Computed values

transition-state theory on rev-vdW-DF2//r2SCAN+rVV10 predicts that the reaction NH2* + aniline → NHPh* + NH3 on α-cristobalite SiO2(101) surface with 4.9 NH2 groups per nm² (1.63 nm² cell, gas at 10 Pa) (remark: not checked against measurements; the slab has a lower form; the surface is metastable, as it has a lower form) has an Arrhenius desorption energy E_des of the gaseous product, T = 250 °C of 0.28 eV and a log10 of the desorption rate constant of the gaseous product in s⁻¹ at 250 °C of 12.4. transition-state theory on HSE06-D3(BJ)//r2SCAN+rVV10 predicts that the reaction [C2H5O]* + HfCl4 → Cl* + [C2H5O]HfCl3 at a full inhibitor layer of ethanol (bound by EtOH + OH* → C2H5O* + H2O; 5.9 per nm²) on amorphous HfO2 with 6.7 OH per nm² (1.19 nm² cell, gas at 10 Pa) (remark: not checked against measurements; in the adsorbed product the ligand only bridges to the surface; one patch of a glass that a learned potential made; with estimated vibrations) has an Arrhenius desorption energy E_des of the gaseous product, T = 250 °C of 0.93 eV and a log10 of the desorption rate constant of the gaseous product in s⁻¹ at 250 °C of 11.1. transition-state theory on ωB97M-V//r2SCAN+rVV10 gives the reaction NH2* + OctSH → C8H17S* + NH3 (OctSH = 1-octanethiol) on amorphous Si3N4, surface groups: 4.3 NH2/nm² + 4.3 NH/nm² (2.33 nm² cell, gas at 10 Pa) (remark: not checked against measurements; its edge-sharing tetrahedra may be unusually reactive; one patch of a glass that a learned potential made; the slab has a lower form) an Arrhenius desorption energy E_des of the gaseous product, T = 250 °C of 0.42 eV and a log10 of the desorption rate constant of the gaseous product in s⁻¹ at 250 °C of 10.7. transition-state theory on rev-vdW-DF2//r2SCAN+rVV10 predicts that the reaction OH* + CF3C2H4SH → C3H4F3S* + H2O on amorphous Al2O3 with 7.2 OH per nm² (1.11 nm² cell, gas at 10 Pa) (remark: not checked against measurements; one patch of a glass that a learned potential made; the slab has a lower form) has an Arrhenius desorption energy E_des of the gaseous product, T = 250 °C of 0.70 eV and a log10 of the desorption rate constant of the gaseous product in s⁻¹ at 250 °C of 8.8.